Simulation summary

AM05 gives a neutral interstitial F atom (F<sub>i</sub>) in Bi<sub>2</sub>CaO<sub>6</sub>Ru (R3) (calculated in a cell of 30 atoms) (remark: doubtful: the smearing may have much effect on the result) a near-Fermi-level density of states (DOS, window half-width ≈ 0.4 eV) of 0.354 states/eV per atom, a DOS spin polarization near E<sub>F</sub> of -31.81 %, a M<sub>tot</sub> per cell of 6.329 Bohr magnetons and a maximum atom-resolved spin moment of 1.423 Bohr magnetons.

GGA-PBEsol gives Co-site Cu (Cu<sub>Co</sub>) (12-fold site) in Co<sub>7</sub>Ge<sub>3</sub>Si<sub>3</sub>Ti<sub>4</sub> (R3m) (sublattice concentration 1/14) a near-Fermi-level density of states (DOS, window half-width ≈ 0.4 eV) of 0.725 states/eV per atom.

rVV10 gives Co<sub>2</sub>IrRhZr<sub>4</sub> (Amm2) a near-Fermi-level density of states (DOS, window half-width ≈ 0.4 eV) of 0.652 states/eV per atom.

HSE03 predicts that Ta2CuAl5 (P4/mmm) has a near-Fermi-level density of states (DOS, window half-width ≈ 0.4 eV) of 0.400 states/eV per atom.

LDA predicts that Te<sub>6</sub>Zr<sub>5</sub> (P-3m1) has a near-Fermi-level density of states (DOS, window half-width ≈ 0.4 eV) of 0.627 states/eV per atom.

r²SCAN gives HfSc<sub>3</sub> (Pmmn) a near-Fermi-level density of states (DOS, window half-width ≈ 0.4 eV) of 1.435 states/eV per atom, a G<sub>Hill</sub> of 37.18 GPa, a Young's modulus (Voigt–Reuss–Hill average) of 94.22 GPa, a VRH Poisson's ratio of 0.267, a longitudinal sound speed in the polycrystalline material of 4.636 km/s and a polycrystalline transverse sound velocity of 2.613 km/s.

HSE12 predicts that Pd-site Au (Au<sub>Pd</sub>) in Al<sub>2</sub>CuPd (Fm-3m) (sublattice concentration 1/8) has a near-Fermi-level density of states (DOS, window half-width ≈ 0.4 eV) of 0.160 states/eV per atom.

WC+SOC predicts that Pd substituting for Ru in Ru2B3 (P63/mmc) (25% Pd) has a near-Fermi-level density of states (DOS, window half-width ≈ 0.4 eV) of 0.305 states/eV per atom.

HSE gives AlCa<sub>2</sub>GaO<sub>2</sub>Y<sub>4</sub> (I4/mmm) a near-Fermi-level density of states (DOS, window half-width ≈ 0.4 eV) of 0.356 states/eV per atom, a G<sub>Hill</sub> of 58.20 GPa, a Young's modulus (Voigt–Reuss–Hill average) of 139.8 GPa, a max. Γ phonon freq. (computed cell) of 407.2 cm-1, a formation energy referenced to the P4/mmm phases of CaY<sub>2</sub>AlO and CaY<sub>2</sub>GaO of -0.056 meV atom⁻¹ and a VRH Poisson's ratio of 0.201.

r²SCAN predicts that Ni-site Pt (Pt<sub>Ni</sub>) in CuNi<sub>2</sub>Ti (P4/mmm) (Pt doping level: 6.25%) has a near-Fermi-level density of states (DOS, window half-width ≈ 0.4 eV) of 0.467 states/eV per atom.

r2SCAN+D3(BJ) predicts that a neutral S vacancy (V<sub>S</sub>) (site 4 of 4) in NbS<sub>2</sub>Se<sub>2</sub>W (Cm) (calculated in a cell of 24 atoms) has a near-Fermi-level density of states (DOS, window half-width ≈ 0.4 eV) of 0.464 states/eV per atom.

AM05 gives MgPd<sub>2</sub>Pt<sub>5</sub> (C2/m) a near-Fermi-level density of states (DOS, window half-width ≈ 0.4 eV) of 1.002 states/eV per atom.

optB88-vdW predicts that the point defect V_Cu× in CoCuNiS₄ (Imma) (28 atoms/cell) has a near-Fermi-level density of states (DOS, window half-width ≈ 0.4 eV) of 0.476 states/eV per atom.

r²SCAN predicts that Cr substituting for Co in Heusler Co2MnGa (Fm-3m) (1 in 16) (remark: doubtful) has a near-Fermi-level density of states (DOS, window half-width ≈ 0.4 eV) of 0.712 states/eV per atom, a DOS spin polarization near E<sub>F</sub> of 9.43 %, a M<sub>tot</sub> per cell of 31.88 Bohr magnetons and a maximum atom-resolved spin moment of 3.157 Bohr magnetons.

vdW-DF2 predicts that a neutral O interstitial in Ni6Zn2C (P4/mmm) (36-atom cell) (remark: doubtful: the average over energy may be far from the value at the Fermi level itself, and can even change the other way) has a near-Fermi-level density of states (DOS, window half-width ≈ 0.4 eV) of 0.571 states/eV per atom.

optPBE-vdW gives a neutral Ni vacancy in SrVNiAs2 (I-4m2) (25-atom cell) a near-Fermi-level density of states (DOS, window half-width ≈ 0.4 eV) of 0.536 states/eV per atom, a DOS spin polarization near E<sub>F</sub> of 45.75 %, a M<sub>tot</sub> per cell of 4.99 Bohr magnetons and a maximum atom-resolved spin moment of 1.182 Bohr magnetons.